We ran PBEsol on the C1 Ge4(11-20) surface (R-3m, No. 166) (slab thickness = 7.4 Å) and found that its work function φ is 4.6 eV.
We ran PBEsol on the (100) surface of GdF3 (Pnma) (9.8 Å film) and found that its IP is 7.3 eV.
When a bismuth-on-tin substitution in O3 Pb1 Sn1 (R-3, No. 148) (substituted fraction x = 1/8) is calculated with r2SCAN, the total spin magnetic moment of the cell is 1 Bohr magnetons and the largest single-site spin moment (m_max) is 0.158 Bohr magnetons.
We ran r2SCAN on a neutral iridium vacancy defect (4-fold site) in Ir3 La2 Mn1 Si4 (P-4m2, No. 115) (supercell of 30 atoms) and found that its avg. 1NN radial relaxation around the defect (+ outward, − inward) is 0.142 Å and its largest displacement magnitude among host-lattice atoms is 0.153 Å.